* orthorhombic BaAl2Te2Se2 in Pnc2: PBE0 computed energy gap 3.8 eV